Calculated properties

RPBE//rev-vdW-DF2 run on N2H4 adsorbed on (110)-oriented molybdenum after prior adsorption of 2.3 C₅H₅ groups per nm², 1.75 nm² cell (remark: the same calculation in rev-vdW-DF2 missed its lab check on clean surfaces) finished: E_ads (negative if bound) = -0.16 eV